First-principles data

clean AlN(11-20), reaction GaH(g) → GaH* (adsorption of a growth species), 1.07 nm² cell | r²SCAN+rVV10 (remark: not checked against measurements) | adsorption energy (negative if bound): -2.80 eV
BH$_3$(ads) on surface-fluorinated α-phase Al$_2$O$_3$(0001) with 15.3 bridging F per 100 Å², coverage 0.73 per nm², intact | rev-vdW-DF2//r²SCAN+rVV10 (remark: not checked against measurements) | adsorption energy (against half a free B2H6 molecule): 0.84 eV
single H$_2$O molecule on suspended graphene with a one-ring hexavacancy whose 6 edge carbons are substituted by oxygen | rev-vdW-DF2 on r²SCAN+rVV10 geometries (remark: r2SCAN+rVV10 missed its lab check on the few such cases measured) | adsorption energy (in its physisorption well, negative if bound): -0.280 eV
H-covered (0001) surface of GaN, reaction InCH3(g) → InCH3* (adsorption of a growth species), H on three top atoms in four, 1.05 nm² cell | ωB97M-V//r²SCAN+rVV10 (remark: not checked against measurements) | adsorption energy (negative if bound): -2.21 eV